Simulation summary

4H-silicon carbide, pair made of H at an interstitial site and a vanadium dopant on a Si site, 4H polytype, charge +1, spin 1/2, on the quasi-cubic site of Si, about C1 symmetry, nucleus: Si with 4 C at 1.85 to 1.95 Å and 1 V at 2.58 Å, 2.58 Å from the atom with the most spin / HSE06 (remark: the isotropic part lacks core polarization) / A_iso(²⁹Si): -14.5 MHz / anisotropic ²⁹Si hyperfine constant b (A∥ = a + 2b): -0.55 MHz
diamond cubic Si [Fd-3m], B on Si's site next to Te on Si's site, charge 0, spin 1/2, about Cs symmetry, nucleus: Si with 4 Si at 2.36 Å, 4.5 Å from the atom with the most spin / DD-PBE0 on HSE06 geometries (remark: the cell is far too small for this state; sensitive to the k-mesh; the isotropic part lacks core polarization) / A_iso(²⁹Si): -18.9 MHz / anisotropic ²⁹Si hyperfine constant b (A∥ = a + 2b): 0.10 MHz
polar orthorhombic hafnium oxide [Pca21], pair made of the O self-interstitial and a Si dopant on a Hf site, charge +1, spin 1/2, about C1 symmetry, nucleus: Si with 6 O at 1.72 to 1.89 Å, part of the defect, 1.81 Å from the atom with the most spin / r²SCAN on HSE06 geometries (remark: the electron may be partly the host's own; the isotropic part lacks core polarization) / A_iso(²⁹Si): 17.2 MHz / anisotropic ²⁹Si hyperfine constant b (A∥ = a + 2b): -0.63 MHz
zircon-type ZrSiO4, pair made of a La dopant on a Zr site and a La dopant on a Zr site, charge +2, spin 2, about C2 symmetry, nucleus: Si with 4 O at 1.60 to 1.65 Å, 1.65 Å from the atom with the most spin, mean of 2 alike / PBEsol on HSE06 geometries (remark: the defect's images may have set the spin's place; the isotropic part lacks core polarization) / A_iso(²⁹Si): 5.19 MHz / anisotropic ²⁹Si hyperfine constant b (A∥ = a + 2b): -0.20 MHz
Si2N2O [Cmc21], N on O's site next to O on N's site, charge +1, spin 1/2, about C1 symmetry, nucleus: Si with 3 N at 1.66 to 1.70 Å and 1 O at 1.78 Å, 1.66 Å from the atom with the most spin / PBEsol on HSE06 geometries (remark: the isotropic part lacks core polarization) / A_iso(²⁹Si): 29.0 MHz / anisotropic ²⁹Si hyperfine constant b (A∥ = a + 2b): -1.49 MHz
h-boron nitride, pair made of a B vacancy defect and a Si dopant on a B site, at the measured lattice, charge -3, spin 1/2, about C1 symmetry, nucleus: Si with 3 N at 1.69 to 1.80 Å, part of the defect and with the most spin / HSE06 (remark: the isotropic part lacks core polarization) / A_iso(²⁹Si): -722 MHz / anisotropic ²⁹Si hyperfine constant b (A∥ = a + 2b): -58.8 MHz
β-silicon nitride, Ir dopant on a Si site, charge -2, spin 1/2, about C1 symmetry, nucleus: Si with 4 N at 1.64 to 1.76 Å, 3.14 Å from the atom with the most spin / PBEsol on HSE06 geometries (remark: the ground state is unsure; the isotropic part lacks core polarization) / A_iso(²⁹Si): 7.16 MHz / anisotropic ²⁹Si hyperfine constant b (A∥ = a + 2b): -1.04 MHz
monoclinic gallium oxide, pair made of a Si dopant on a Ga site and a Be dopant on a Ga site, charge +1, spin 1/2, on the Ga site with 4 O at a mean 1.84 Å and the Ga site with 4 O at a mean 1.84 Å, about Cs symmetry, nucleus: Si with 4 O at 1.64 to 1.65 Å, part of the defect, 3.22 Å from the atom with the most spin / HSE06 (remark: the isotropic part lacks core polarization) / A_iso(²⁹Si): 0.78 MHz / anisotropic ²⁹Si hyperfine constant b (A∥ = a + 2b): -0.48 MHz
α-quartz silica [P3221], pair made of Li at an interstitial site and a Ga dopant on a Si site, charge +1, spin 1/2, about C1 symmetry, nucleus: Si with 4 O at 1.60 to 1.64 Å, 3.8 Å from the atom with the most spin / HSE06 (remark: HSE06, which gave the structure, may spread the hole too far; the isotropic part lacks core polarization) / A_iso(²⁹Si): 3.79 MHz / anisotropic ²⁹Si hyperfine constant b (A∥ = a + 2b): -0.43 MHz
zinc-blende SiGe, Cr dopant on a Si site, an ordered alloy, charge -1, spin 3/2, about C3v symmetry, nucleus: Si with 4 Ge at 2.40 Å, 7.85 Å from the atom with the most spin, mean of 6 alike / PBEsol on HSE06 geometries (remark: may be spin-contaminated; the isotropic part lacks core polarization) / A_iso(²⁹Si): 0.75 MHz / anisotropic ²⁹Si hyperfine constant b (A∥ = a + 2b): 0.29 MHz
HfSiO4 (hafnium silicate) [I41/amd], pair made of a P dopant on a Si site and a B dopant on a Si site, charge -1, spin 1/2, about C1 symmetry, nucleus: Si with 4 O at 1.62 to 1.63 Å, 5.49 Å from the atom with the most spin / HSE06 (remark: this charge is never the stable one; the isotropic part lacks core polarization) / A_iso(²⁹Si): -1.71 MHz / anisotropic ²⁹Si hyperfine constant b (A∥ = a + 2b): -0.21 MHz
GaAs (gallium arsenide), pair made of a Zn dopant on a Ga site and a Si dopant on an As site, charge -1, spin 1/2, about C3v symmetry, nucleus: Si with 3 Ga at 2.38 Å and 1 Zn at 2.55 Å, part of the defect and with the most spin / DD-PBE0 on HSE06 geometries (remark: the isotropic part lacks core polarization) / A_iso(²⁹Si): -33.0 MHz / anisotropic ²⁹Si hyperfine constant b (A∥ = a + 2b): -40.7 MHz
alpha-quartz GeO2 [P3121], F on O's site next to Si on Ge's site, charge 0, spin 1/2, about C1 symmetry, nucleus: Si with 1 F at 1.60 Å and 3 O at 1.60 to 1.62 Å, part of the defect, 3.58 Å from the atom with the most spin / DD-PBE0 on HSE06 geometries (remark: this charge is never the stable one; the isotropic part lacks core polarization) / A_iso(²⁹Si): -2.37 MHz / anisotropic ²⁹Si hyperfine constant b (A∥ = a + 2b): -0.43 MHz
cubic diamond (carbon), pair made of substitutional Si and substitutional B, charge 0, spin 1/2, about C3v symmetry, nucleus: Si with 3 C at 1.73 Å and 1 B at 1.83 Å, part of the defect, 1.83 Å from the atom with the most spin / PBEsol on HSE06 geometries (remark: the isotropic part lacks core polarization) / A_iso(²⁹Si): -115 MHz / anisotropic ²⁹Si hyperfine constant b (A∥ = a + 2b): -40.9 MHz